According to r2SCAN + Kubo-Greenwood on PBEsol geometries, random substitution of copper by sulfur in Cu (Fm-3m) (defect-to-lattice-site ratio 12.0:100, frozen ions, orientationally averaged) has a residual resistivity of 123 μΩ cm and a residual resistivity per defect concentration of 10 μΩ cm per % of sites.